DFT results

La₂MgSb₄ in No. 115, compare: elements | LDA | V_LDA 28.87 Å³/atom | LDA-calculated formation enthalpy ΔHf at 0 K -0.849 eV per atom
KMgN in P4/nmm | r2SCAN+rVV10 | formation energy per atom -0.4 eV per atom
KUNbO₆ in No. 57 | r²SCAN | ρ 4.12 g/cm^3 | energy relative to competing phases 87 meV/atom | E_coh per atom 6.26 eV per atom
YPdGa in No. 62 | r²SCAN | net magnetization 0.0 Bohr magnetons per atom